C11b Cr2Al (I4/mmm), Sc substituting for Al, 1 in 9 by HSE -> density of states within about 0.4 eV of the Fermi level 0.474 states/eV per atom
Zn3Hg3SeS3Te2 (Cm) by GGA-PBEsol -> volume 25.6 Å³/atom
(0 0 1)-oriented BiSrBS4 surface (C2/m), 14.6 Å film by HSE12 -> theoretical smallest direct gap 3.184 eV
gallium aluminum phosphide (Ga2AlP3) (Cc), Al_Ga^0 center (site 1 of 2), 48-atom cell, from the pure elements by WC (remark: doubtful: it includes the strain energy of another functional's geometry) -> formation energy -0.40 eV